Simulation summary

H-covered (0001) surface of GaN, neutral Y atom on Ga's site, H adatoms at 0.75 per surface atom, 1.05 nm² cell; ωB97M-V//r2SCAN+rVV10 (remark: r2SCAN+rVV10 missed its lab check; includes a rearrangement of the surface); segregation energy from the fifth atomic layer to a covered top-layer site (negative if favourable): 0.11 eV; energy change on moving the solute from the fifth atomic layer to a threefold top-layer site (negative if favourable): -1.49 eV; relative energy of the impurity in the third vs. the fifth atomic layer (negative if the third is more stable): 0.02 eV